DFT results

Compound; Space group; System; Functional; Remark; Result
hexagonal intermetallic Mg4IrPdIn2; P-6m2; -; MACE-MPA-0 (machine-learned potential); -; B_0 72 GPa
cubic Li6PO5I; F-43m; +3% biaxial (001) strain at constant perpendicular cell length; MS0; -; electron effective mass m* 0.53 m0
orthorhombic CaLaGeSn; Amm2; -; r2SCAN+SOC; -; "density of states within about 0.2 eV of the Fermi energy 0.625 states/eV per atom; mean Fermi speed 3.180 10⁵ m/s"
hexagonal intermetallic Pd2Al3; P63/mmc; -; DFT (PBEsol); -; V/N 16.8 Å³/atom
monoclinic silver zinc aluminum selenide (AgZnAlSe3); Cc; -; PET-OMAD-S (machine-learned potential); -; "Voigt–Reuss–Hill shear modulus 20.92 GPa; polycrystalline Young's modulus (Hill) 56.15 GPa; highest Γ-point phonon frequency of the simulation cell 369.5 cm^-1; relative energy vs. the Cm ordering with 71% heteroatomic pairs -1.058 meV per atom; Hill-averaged Poisson ratio 0.342; longitudinal sound velocity v_l (polycrystalline) 4.119 km/s"
tetragonal cobalt germanide (CoGe2); P42/mnm; -; DFT-LDA; doubtful: it includes the strain energy of another functional's geometry; relative energy E_rel (reference: I4/mcm structure) 74.25 meV per atom
monoclinic zirconium ruthenium silicide (Zr3RuSi3); C2/m; -; DFT (r2SCAN); -; ⟨d⟩ from the Ru site to its 4 NNs 2.382 Å
MnIn; P4/mmm; -; PBEsol+DMFT; -; "maximum long-time d-shell magnetic moment in the paramagnetic phase 3.524 Bohr magnetons; largest instantaneous d-electron local moment 3.664 Bohr magnetons"